Calculated properties

| formula | case | functional | work function [eV] |
|---|---|---|---|
| Hf3Se2 | sheet | LDA | 4.20 |